Calculated properties

GdNbReB₆ (space group Pmma, No. 51) by DFT (r2SCAN) -> volume 10 Å3/atom